Relaxed structures from a DFT study of ZrCl4 adsorbed on bare 4H-SiC(11-20)

They can include metastable forms and reference structures, such as a clean host or a free molecule. Learned potentials proposed many of the starting structures, and made any amorphous part.

A slab (C56Cl4Si56Zr), relaxed in r2SCAN+rVV10 with the first 48 atoms held:
117
Lattice="10.6518 0 0 0 10.0683 0 0 0 30" pbc="T T F"
C 5.322 3.176 5
C 10.648 3.176 5
C 0.009 8.21 5
C 5.334 8.21 5
C 3.58 0.685 5.093
C 8.906 0.686 5.093
C 1.751 5.72 5.093
C 7.077 5.72 5.093
Si 0.177 4.915 5.233
Si 5.503 4.915 5.233
Si 5.154 9.95 5.233
Si 10.48 9.95 5.233
Si 3.742 2.418 5.278
Si 9.068 2.418 5.278
Si 1.589 7.452 5.278
Si 6.915 7.453 5.278
Si 2.654 0.008 6.533
Si 7.98 0.009 6.532
C 0.896 0.635 6.545
C 6.222 0.635 6.545
Si 0.884 2.519 6.497
Si 6.21 2.519 6.497
Si 2.677 5.043 6.533
Si 8.003 5.043 6.533
C 4.435 5.669 6.545
C 9.761 5.669 6.545
Si 4.447 7.553 6.497
Si 9.773 7.553 6.497
C 2.646 3.164 6.559
C 7.971 3.164 6.558
C 2.685 8.198 6.559
C 8.011 8.198 6.559
C 3.536 0.614 8.109
C 8.862 0.615 8.109
Si 3.553 2.506 8.117
Si 8.879 2.507 8.117
C 0.009 3.133 8.095
C 5.335 3.133 8.095
Si 0.018 5.021 8.114
Si 5.344 5.021 8.114
C 1.795 5.648 8.109
C 7.121 5.649 8.109
Si 1.778 7.54 8.117
Si 7.104 7.542 8.118
C 5.322 8.167 8.096
C 10.648 8.167 8.095
Si 5.313 10.055 8.114
Si 10.639 10.055 8.114
C 0.889 0.617 9.643
C 6.21 0.615 9.649
Si 0.884 2.512 9.644
Si 6.207 2.512 9.644
C 2.66 3.143 9.645
C 7.985 3.143 9.642
Si 2.67 5.029 9.645
Si 7.991 5.028 9.643
C 9.769 5.65 9.643
Si 4.446 7.543 9.646
Si 9.774 7.545 9.642
C 2.671 8.177 9.649
C 7.997 8.178 9.643
Si 2.666 10.065 9.645
Si 7.988 10.066 9.642
C 4.447 5.65 9.65
C 3.54 0.614 11.178
C 8.868 0.616 11.172
Si 3.553 2.507 11.176
Si 8.881 2.508 11.168
C 0.01 3.132 11.192
C 5.333 3.133 11.188
Si 0.016 5.019 11.173
Si 5.335 5.02 11.195
C 1.793 5.646 11.179
C 7.113 5.648 11.174
Si 1.776 7.536 11.177
Si 7.104 7.535 11.164
C 5.327 8.172 11.206
C 10.648 8.168 11.19
Si 5.316 10.064 11.19
Si 10.644 10.057 11.174
Si 7.99 0.021 12.745
C 0.904 0.631 12.743
C 6.233 0.63 12.741
C 2.644 3.16 12.736
C 7.969 3.164 12.722
Si 7.991 5.039 12.743
C 9.746 5.668 12.736
C 2.684 8.196 12.746
C 8.011 8.208 12.71
Si 2.667 0.011 12.755
Si 0.885 2.516 12.793
Si 6.204 2.526 12.785
Si 2.674 5.041 12.758
C 4.438 5.659 12.761
Si 4.43 7.529 12.754
Si 9.773 7.552 12.781
Si 3.737 2.41 14.028
Si 9.064 2.422 14.003
Si 0.162 4.916 14.046
Si 6.984 7.438 14.006
Si 1.57 7.457 14.029
Si 10.481 9.95 14.05
Si 5.252 0.021 14.188
C 3.587 0.667 14.184
C 8.912 0.69 14.185
Si 5.424 4.937 14.207
C 1.726 5.724 14.178
C 7.052 5.716 14.163
C 5.324 3.159 14.269
C 10.643 3.177 14.285
C 5.346 8.219 14.294
C 10.638 8.21 14.28
Cl 4.466 5.599 16.12
Cl 6.013 0.363 16.228
Zr 4.828 8.103 16.408
Cl 2.542 8.436 16.858
Cl 6.322 7.649 18.161

A slab (C56Cl4Si56Zr), relaxed in r2SCAN+rVV10 with the first 48 atoms held:
117
Lattice="10.6518 0 0 0 10.0683 0 0 0 30" pbc="T T F"
C 5.322 3.176 5
C 10.648 3.176 5
C 0.009 8.21 5
C 5.334 8.21 5
C 3.58 0.685 5.093
C 8.906 0.686 5.093
C 1.751 5.72 5.093
C 7.077 5.72 5.093
Si 0.177 4.915 5.233
Si 5.503 4.915 5.233
Si 5.154 9.95 5.233
Si 10.48 9.95 5.233
Si 3.742 2.418 5.278
Si 9.068 2.418 5.278
Si 1.589 7.452 5.278
Si 6.915 7.453 5.278
Si 2.654 0.008 6.533
Si 7.98 0.009 6.532
C 0.896 0.635 6.545
C 6.222 0.635 6.545
Si 0.884 2.519 6.497
Si 6.21 2.519 6.497
Si 2.677 5.043 6.533
Si 8.003 5.043 6.533
C 4.435 5.669 6.545
C 9.761 5.669 6.545
Si 4.447 7.553 6.497
Si 9.773 7.553 6.497
C 2.646 3.164 6.559
C 7.971 3.164 6.558
C 2.685 8.198 6.559
C 8.011 8.198 6.559
C 3.536 0.614 8.109
C 8.862 0.615 8.109
Si 3.553 2.506 8.117
Si 8.879 2.507 8.117
C 0.009 3.133 8.095
C 5.335 3.133 8.095
Si 0.018 5.021 8.114
Si 5.344 5.021 8.114
C 1.795 5.648 8.109
C 7.121 5.649 8.109
Si 1.778 7.54 8.117
Si 7.104 7.542 8.118
C 5.322 8.167 8.096
C 10.648 8.167 8.095
Si 5.313 10.055 8.114
Si 10.639 10.055 8.114
C 0.888 0.616 9.643
C 6.21 0.617 9.65
Si 0.883 2.51 9.642
Si 6.211 2.509 9.646
C 2.66 3.144 9.642
Si 2.669 5.032 9.642
Si 7.991 5.031 9.646
C 4.447 5.649 9.648
C 9.768 5.651 9.643
Si 4.45 7.547 9.645
Si 9.773 7.547 9.644
C 2.672 8.177 9.642
C 7.997 8.178 9.646
Si 2.666 10.062 9.643
Si 7.988 10.065 9.645
C 7.986 3.143 9.65
C 3.545 0.615 11.174
C 8.863 0.612 11.18
Si 3.553 2.502 11.164
Si 8.881 2.502 11.179
C 0.009 3.134 11.19
C 5.33 3.139 11.205
Si 0.012 5.023 11.174
Si 5.341 5.031 11.189
C 7.117 5.649 11.179
C 1.788 5.651 11.172
Si 1.776 7.543 11.168
Si 7.104 7.542 11.177
C 5.325 8.168 11.189
C 10.647 8.166 11.193
Si 5.322 10.056 11.195
Si 10.64 10.054 11.174
Si 2.666 0.007 12.743
C 0.911 0.635 12.735
C 2.647 3.175 12.709
C 7.974 3.162 12.749
Si 2.666 5.056 12.744
C 4.422 5.668 12.738
C 9.753 5.666 12.745
C 2.688 8.2 12.722
C 8.013 8.194 12.739
Si 7.983 0.008 12.761
C 6.219 0.626 12.762
Si 0.885 2.518 12.78
Si 6.227 2.496 12.754
Si 7.99 5.044 12.757
Si 4.453 7.563 12.786
Si 9.773 7.551 12.795
Si 3.671 2.405 14.008
Si 9.087 2.425 14.037
Si 6.919 7.444 14.03
Si 1.593 7.458 14.004
Si 10.495 9.952 14.046
Si 0.178 4.916 14.05
C 3.604 0.683 14.163
C 8.93 0.691 14.181
Si 5.401 5.057 14.182
C 1.746 5.725 14.185
C 7.068 5.699 14.187
Si 5.234 9.976 14.21
C 0.022 3.176 14.279
C 5.309 3.188 14.292
C 0.014 8.213 14.286
C 5.333 8.196 14.271
Cl 6.184 0.58 16.119
Cl 4.639 5.4 16.223
Zr 5.872 3.097 16.393
Cl 8.181 3.38 16.779
Cl 4.439 2.655 18.201

A slab (C56Cl4Si56Zr), relaxed in r2SCAN+rVV10 with the first 48 atoms held:
117
Lattice="10.6518 0 0 0 10.0683 0 0 0 30" pbc="T T F"
C 5.322 3.176 5
C 10.648 3.176 5
C 0.009 8.21 5
C 5.334 8.21 5
C 3.58 0.685 5.093
C 8.906 0.686 5.093
C 1.751 5.72 5.093
C 7.077 5.72 5.093
Si 0.177 4.915 5.233
Si 5.503 4.915 5.233
Si 5.154 9.95 5.233
Si 10.48 9.95 5.233
Si 3.742 2.418 5.278
Si 9.068 2.418 5.278
Si 1.589 7.452 5.278
Si 6.915 7.453 5.278
Si 2.654 0.008 6.533
Si 7.98 0.009 6.532
C 0.896 0.635 6.545
C 6.222 0.635 6.545
Si 0.884 2.519 6.497
Si 6.21 2.519 6.497
Si 2.677 5.043 6.533
Si 8.003 5.043 6.533
C 4.435 5.669 6.545
C 9.761 5.669 6.545
Si 4.447 7.553 6.497
Si 9.773 7.553 6.497
C 2.646 3.164 6.559
C 7.971 3.164 6.558
C 2.685 8.198 6.559
C 8.011 8.198 6.559
C 3.536 0.614 8.109
C 8.862 0.615 8.109
Si 3.553 2.506 8.117
Si 8.879 2.507 8.117
C 0.009 3.133 8.095
C 5.335 3.133 8.095
Si 0.018 5.021 8.114
Si 5.344 5.021 8.114
C 1.795 5.648 8.109
C 7.121 5.649 8.109
Si 1.778 7.54 8.117
Si 7.104 7.542 8.118
C 5.322 8.167 8.096
C 10.648 8.167 8.095
Si 5.313 10.055 8.114
Si 10.639 10.055 8.114
C 0.891 0.613 9.649
C 6.217 0.619 9.636
Si 0.882 2.506 9.649
Si 6.212 2.516 9.639
C 7.988 3.144 9.643
Si 2.67 5.028 9.643
Si 7.988 5.029 9.645
C 9.768 5.649 9.641
C 4.442 5.652 9.644
Si 4.442 7.542 9.638
Si 9.77 7.546 9.639
C 7.994 8.178 9.644
Si 2.663 10.066 9.648
Si 7.996 10.066 9.643
C 2.659 3.141 9.652
C 2.666 8.176 9.663
Si 5.338 -0.001 11.173
C 3.56 0.616 11.184
C 8.887 0.616 11.164
Si 3.564 2.51 11.178
Si 8.881 2.508 11.176
C 0.013 3.124 11.2
C 5.333 3.144 11.176
Si 0.001 5.009 11.174
Si 5.33 5.028 11.192
C 1.783 5.639 11.183
C 7.103 5.653 11.169
Si 1.751 7.527 11.184
Si 7.094 7.538 11.169
C 5.319 8.18 11.179
C 10.636 8.167 11.19
Si 0.008 10.061 11.204
Si 2.668 0.023 12.731
Si 8.031 0.019 12.736
C 6.278 0.668 12.674
C 7.968 3.176 12.72
Si 2.691 5.015 12.741
C 4.433 5.663 12.747
C 9.72 5.665 12.717
Si 4.451 7.533 12.726
C 7.963 8.206 12.72
C 0.91 0.61 12.772
Si 0.88 2.491 12.809
Si 6.216 2.551 12.761
C 2.652 3.126 12.76
Si 7.96 5.05 12.752
Si 9.719 7.544 12.76
C 2.685 8.202 12.789
Si 9.034 2.409 14.023
Si 0.104 4.89 14.029
Si 1.46 7.418 14.013
Si 3.756 2.4 14.058
C 1.685 5.696 14.114
Si 6.927 7.456 14.064
Si 5.453 0.075 14.174
C 3.656 0.604 14.243
C 8.952 0.681 14.158
C 5.317 3.165 14.237
C 7.017 5.726 14.166
C 10.552 8.179 14.235
C 10.621 3.169 14.284
Si 5.369 4.973 14.277
C 5.304 8.282 14.258
Si 10.58 9.973 14.267
Zr 3.523 8.781 15.468
Cl 1.073 0.259 16.049
Cl 4.371 5.677 16.012
Cl 6.178 0.431 16.092
Cl 3.583 8.671 17.793
